Crystal  Space group  Method  Remark  ΔE_mix vs. C2/c AgAsO3 and C2/c AuAsO3 [meV/atom]
AgAu3As4O12  C2, no. 5  DFT (PBE)  doubtful: the cell and its end members may not have kept one structure  0.592